## gas-phase reaction RhCp(CO)(NCMe) → RhCp(CO) + MeCN, NCMe: acetonitrile
ωB97M(2)//PBE0-D3(BJ) results
remark: not checked against measurements; a ground state's spin is unsure
bond-breaking enthalpy at 298 K: 143.1 kJ mol⁻¹

## gas-phase reaction GaCl2(OSiMe3) → GaCl2 + OSiMe3
ωB97M(2)//PBE0-D3(BJ) results
remark: not checked against measurements
bond-breaking enthalpy at 298 K: 441.1 kJ mol⁻¹

## gas-phase reaction WCl3(NH2)3 → WCl3(NH2)2 + NH2
ωB97M-V//PBE0-D3(BJ) results
remark: not checked against measurements
bond-breaking enthalpy at 298 K: 195.6 kJ mol⁻¹
G(products) − G(reactants) at 298 K and 1 bar: 143 kJ mol⁻¹
G(products) − G(reactants) at 500 K and 1 bar: 108 kJ mol⁻¹
G(products) − G(reactants) at 700 K and 1 bar: 73 kJ mol⁻¹

## gas-phase reaction PbF3 → PbF2 + F
r²SCAN-D4//PBE0-D3(BJ) results
bond-breaking enthalpy at 298 K: 169.2 kJ mol⁻¹